Computed values

MgZn3O4 in Pmn21
functional: an optimally tuned hybrid (PBE-based, with a spin-orbit correction)
calculated E<sub>g</sub>^dir − E<sub>g</sub> (optimally tuned hybrid): 0.00 eV

Pd5Se4 in P21/c, neutral Se vacancy, Se-rich
functional: r2SCAN
defect formation energy: 1.8 eV

barium bismuth telluride Ba<sub>11</sub>Bi<sub>4</sub>Te<sub>5</sub> in Cc
functional: r²SCAN+rVV10
cell volume per atom: 43 Å^3/atom

cesium potassium antimonide CsK<sub>2</sub>Sb in F-43m
functional: HSE06+D3
cell volume per atom: 39 Å^3/atom

aluminum titanium oxide AlTi<sub>3</sub>O<sub>6</sub> in R-3
functional: HSE06
calculated minimum direct band gap: 2.29 eV

Be2 Ca1 Mg2 Mo2 N6 in P-3m1
functional: r2SCAN
B<sub>0</sub>: 231 GPa

tantalum niobium tungsten selenide TaNb<sub>2</sub>WSe<sub>8</sub> in Imm2
functional: vdW-DF-cx
crystal density: 7.89 g cm⁻³
ΔE vs. competing phases: 10 meV atom⁻¹
density of states at the Fermi level: 0.66 per eV per atom

LiBaMgGaSiN4 in I-4
functional: r2SCAN
shear modulus G: 70 GPa
Young's modulus of elasticity: 174 GPa

cubic Yb<sub>4</sub>As<sub>3</sub>
functional: r2SCAN
crystal density: 9.08 g cm⁻³
ΔE vs. competing phases: -63 meV atom⁻¹
cohesive energy per atom: 3.89 eV atom⁻¹
density of states at the Fermi level: 2.10 per eV per atom
expt.: density 8.977 g/cm³ (anti-Th3P4 type, powder, X-ray density, Guinier X-ray diffraction)

Li6Ba8Ca2NF23 in I4/mmm
functional: r2SCAN
crystal density: 5.00 g cm⁻³
ΔE vs. competing phases: 68 meV atom⁻¹
cohesive energy per atom: 5.01 eV atom⁻¹

I1 Lu4 Ni3 P1 Si2 in P-6m2
functional: r2SCAN
calculated energy band gap: 0.0 eV

C14 Li1 O9 Ta5 Ti16 in P1
functional: r2SCAN
elongation of the Wulff shape: 1.06
equilibrium crystal shape (ECS) flatness: 1.23
proportion of the equilibrium particle surface occupied by the dominant facet type: 26 %
Wulff-averaged surface energy: 1.51 J/m²
ΔE<sub>f</sub> (5 nm particle): -1.573 eV atom⁻¹
equilibrium morphology sphericity: 0.83

RuTeS in P213, neutral Te vacancy, Te-rich
functional: r²SCAN+rVV10
defect formation energy: 4.1 eV

iron gallium silicide Fe<sub>5</sub>Ga<sub>2</sub>Si in I4/mmm, (112) surface
functional: r2SCAN
surface energy per unit area: 1.7 J/m²

CsHf15N18 in P-62m
functional: r²SCAN+rVV10
calculated energy band gap: 0.0 eV

yttrium cobalt boride YCo<sub>4</sub>B<sub>4</sub> in P4<sub>2</sub>/nmc
functional: r2SCAN
remark: the magnetic order is undecided
net magnetic moment μ: 0.0 Bohr magnetons per atom

SnSb2I2 in P-3m1
functional: r2SCAN
optical dielectric constant calculated with r2SCAN: 9.28

aluminum iridium oxide AlIr<sub>2</sub>O<sub>6</sub> in P4<sub>2</sub>/mnm, (101) surface
functional: r2SCAN
workfunction: 6.6 eV

Sb8 Te1 in P-3m1
functional: r²SCAN+D4
cell volume per atom: 30 Å^3/atom

Mo4PtGaN2 in P2/m, (001) surface
functional: r2SCAN
surface energy per unit area: 1.3 J/m²

CuBeGaSe3 in Cc
functional: r²SCAN+rVV10
net magnetic moment μ: 0.0 Bohr magnetons per atom

intermetallic NiBe in Cmcm
functional: r2SCAN
cell volume per atom: 9 Å^3/atom

intermetallic Co<sub>3</sub>Pt in Pm-3m
functional: r2SCAN
maximum local magnetic moment: 2.12 μB
magnetization: 1.52 T
modulus of the electron spin polarization P(E<sub>F</sub>): 67 %
magnetic energy difference ΔE = E<sub>other</sub> − E<sub>FM</sub> (lowest-energy other order): 165 meV per magnetic atom
expt.: Co3Pt (phase not stated): saturation magnetisation 1.382 T (chemically ordered)

palladium silicide Pd<sub>13</sub>Si<sub>2</sub> in P-1, (111) surface
functional: r2SCAN
workfunction: 4.8 eV

hafnium titanium carbide Hf<sub>5</sub>TiC<sub>6</sub> in P4/mmm
functional: r2SCAN
net magnetic moment μ: 0.0 Bohr magnetons per atom

S4 Si1 Th1 in I-42d
functional: PBEsol
crystal density: 4.64 g cm⁻³
ΔE vs. competing phases: 48 meV atom⁻¹

beta-V<sub>2</sub>N, (10-11) surface
functional: r2SCAN
workfunction: 3.4 eV

Li5Ta6Se12 in Cm
functional: r2SCAN
elongation of the Wulff shape: 1.02
equilibrium crystal shape (ECS) flatness: 1.57
proportion of the equilibrium particle surface occupied by the dominant facet type: 37 %
Wulff-averaged surface energy: 0.47 J/m²
ΔE<sub>f</sub> (5 nm particle): -0.996 eV atom⁻¹
equilibrium morphology sphericity: 0.86

As1 Hf3 N4 Te1 Zr1 in P-3m1
functional: r2SCAN
net magnetic moment μ: 0.0 Bohr magnetons per atom

barium hafnium titanium nitride BaHfTi<sub>3</sub>N<sub>5</sub> in Cmcm
functional: r2SCAN
shear modulus G: 69 GPa
Young's modulus of elasticity: 180 GPa

Cu3 Hf5 In3 Pt2 Sn2 in P6<sub>3</sub>mc
functional: HSE06
calculated energy band gap: 0.0 eV

iron cobalt silicide FeCoSi<sub>2</sub> in Fm-3m
functional: r2SCAN
ΔH<sub>f</sub>: -0.3 eV atom⁻¹